Computed values

Crystal, Space group, System, Functional, Remark, Result
ZnInGaO4, "R3m, rhombohedral", "P_O center, ordered structure, O site coordinated by 3 Ga and 1 Zn, -1 charge state, electron-phonon scattering neglected, defect concentration 1×10²⁰ cm⁻³, directionally averaged", r²SCAN + T-matrix and Boltzmann transport, "this method missed its lab check on dopants that give free carriers; the defect's scattering is probably a little low; the real, disordered material conducts heat much less well", phonon thermal conductivity at 300 K with mean free paths limited to 20 nm by boundary scattering 4.58 W m⁻¹ K⁻¹; phonon thermal conductivity at 300 K with mean free paths limited to 100 nm by boundary scattering 7.16 W m⁻¹ K⁻¹; phonon thermal conductivity at 300 K with mean free paths limited to 1000 nm by boundary scattering 11.4 W m⁻¹ K⁻¹
3C-SiC, "F-43m, cubic", "H_C center, charge state 0, 1 unpaired spin, H displaced from the lattice site", HSE06 (partly with r²SCAN force constants) + T-matrix and Boltzmann transport, "the same calculation in r2SCAN missed its lab check; leaves out scattering by the defect's spin or reorientation; may not be converged in the phonon mesh; from a small supercell, whose images affect the defect strongly", "lattice contribution to the thermal conductivity at 300 K with 1 × 10¹⁷ defects per cm³ 538 W m⁻¹ K⁻¹; κ_ph (T = 300 K, n_def = 1 × 10¹⁸ cm⁻³) 511 W m⁻¹ K⁻¹; 300 K lattice thermal conductivity at a defect density of 1E19 cm-3 383 W m⁻¹ K⁻¹; κ_L at 300 K with 1 × 10²⁰ defects/cm³ 184 W m⁻¹ K⁻¹"
corundum (Al2O3), -, "Be_Al center, off-centre Be configuration, q = -1, n_def = 1 × 10^20 cm^-3, phonon–electron scattering omitted, directional avg.", PBEsol (partly with r²SCAN force constants) + T-matrix and Boltzmann transport, the same calculation in r2SCAN missed its lab check on dopants that give free carriers, phonon thermal conductivity at 300 K with the defect's mass mismatch but unchanged force constants 35.5 W m⁻¹ K⁻¹
wurtzite GaN, P63mc, "Li on Ga's site, charge -2, no free-carrier scattering, 1e20 defects/cm³", HSE06 (partly with r²SCAN force constants) + T-matrix and Boltzmann transport, the same calculation in r2SCAN missed its lab check on dopants that give free carriers; the defect's scattering is probably a little low, lattice thermal conductivity perpendicular to the c axis at 300 K 138 W m⁻¹ K⁻¹; lattice contribution to the thermal conductivity in the c direction at 300 K 131 W m⁻¹ K⁻¹
zinc-blende GeSi, F-43m, "vacancy on Si's site, ordered model, charge +2, no free-carrier scattering", r²SCAN + T-matrix and Boltzmann transport, "this method missed its lab check on dopants that give free carriers; the change in the bonds probably reaches beyond the atoms calculated; rough, as it's largely extrapolated to long waves; the real, disordered material conducts heat much less well; a lower structure may have been missed; this charge state may not be the stable one; rough, as an atom is too loosely held to be harmonic; sensitive to a small gap between the defect's levels", "lattice thermal conductivity κ_L (300 K, 1e21 defects/cm³) 6.88 W m⁻¹ K⁻¹"
cubic diamond (C), -, "Cl_i center, -1 charge state, 1 × 10²⁰ defects per cm³, excluding phonon scattering by free carriers", PBEsol (partly with r²SCAN force constants) + T-matrix and Boltzmann transport, "the same calculation in r2SCAN missed its lab check on dopants that give free carriers; from a small supercell, whose images affect the defect strongly", lattice thermal conductivity at 300 K with defect scattering from force-constant changes only (defect mass neglected) 877 W m⁻¹ K⁻¹
zinc-blende AlAs, F-43m, "Be on Al's site, charge -1, no free-carrier scattering", r²SCAN + T-matrix and Boltzmann transport, this method missed its lab check on dopants that give free carriers; the defect's scattering is probably a little low, "lattice contribution to the thermal conductivity at 300 K with 1 × 10¹⁷ defects per cm³ 100 W m⁻¹ K⁻¹; κ_ph (T = 300 K, n_def = 1 × 10¹⁸ cm⁻³) 100 W m⁻¹ K⁻¹; 300 K lattice thermal conductivity at a defect density of 1E19 cm-3 96.6 W m⁻¹ K⁻¹; κ_L at 300 K with 1 × 10²⁰ defects/cm³ 76.6 W m⁻¹ K⁻¹; lattice thermal conductivity κ_L (300 K, 1e21 defects/cm³) 39.9 W m⁻¹ K⁻¹"
beta-Si3N4, "P63/m, hexagonal", "H_i center, -1 charge state, 1 × 10²⁰ defects per cm³, excluding phonon scattering by free carriers", r²SCAN + T-matrix and Boltzmann transport, this method missed its lab check on dopants that give free carriers; the defect's scattering is probably a little low; this method makes the pure crystal's conductivity far too high, lattice thermal conductivity perpendicular to the c axis at 300 K 106 W m⁻¹ K⁻¹; lattice contribution to the thermal conductivity in the c direction at 300 K 214 W m⁻¹ K⁻¹
wurtzite ZnO, "P63mc, hexagonal", "As_Zn center, +3 charge state, 1 × 10²⁰ defects per cm³, excluding phonon scattering by free carriers", r²SCAN + T-matrix and Boltzmann transport, this method missed its lab check on dopants that give free carriers; the defect's scattering is probably a little low, lattice thermal conductivity perpendicular to the c axis at 300 K 25.5 W m⁻¹ K⁻¹; lattice contribution to the thermal conductivity in the c direction at 300 K 27.3 W m⁻¹ K⁻¹
zinc-blende BN, -, "C_B center, charge state -1, off-center C, free-carrier scattering neglected, defect concentration 1×10²⁰ cm⁻³", r²SCAN + T-matrix and Boltzmann transport, this method missed its lab check on dopants that give free carriers; the defect's scattering is probably a little low, phonon thermal conductivity at 300 K with mean free paths limited to 20 nm by boundary scattering 56.5 W m⁻¹ K⁻¹; phonon thermal conductivity at 300 K with mean free paths limited to 100 nm by boundary scattering 140 W m⁻¹ K⁻¹; phonon thermal conductivity at 300 K with mean free paths limited to 1000 nm by boundary scattering 274 W m⁻¹ K⁻¹
c-Si, -, "Se_Si center, q = +1, S = 1/2, n_def = 1 × 10²⁰ cm⁻³, no scattering by free electrons or holes", HSE06 (partly with r²SCAN force constants) + T-matrix and Boltzmann transport, "the same calculation in r2SCAN missed its lab check on dopants that give free carriers; leaves out scattering by the defect's spin or reorientation; from a small supercell, whose images affect the defect strongly", phonon thermal conductivity at 300 K with mean free paths limited to 20 nm by boundary scattering 12.9 W m⁻¹ K⁻¹; phonon thermal conductivity at 300 K with mean free paths limited to 100 nm by boundary scattering 22.9 W m⁻¹ K⁻¹; phonon thermal conductivity at 300 K with mean free paths limited to 1000 nm by boundary scattering 35.2 W m⁻¹ K⁻¹
alpha-Ga2O3, R-3c, "Ta on Ga's site, charge +2, no free-carrier scattering, 1e20 defects/cm³", HSE06 (partly with r²SCAN force constants) + T-matrix and Boltzmann transport, the same calculation in r2SCAN missed its lab check on dopants that give free carriers; the defect's scattering is probably a little low, lattice thermal conductivity perpendicular to the c axis at 300 K 11.6 W m⁻¹ K⁻¹; lattice contribution to the thermal conductivity in the c direction at 300 K 13.0 W m⁻¹ K⁻¹